Calculated properties

- ordered Si0.25Ge0.75 (space group P-4m2, no. 115): LDA (remark: without LO-TO splitting) highest Γ-point phonon frequency 401 cm-1
- MoSe2, atomically thin sheet, +1% in-plane biaxial strain: GGA-PBEsol (remark: without LO-TO splitting) highest Γ-point phonon frequency 354 cm-1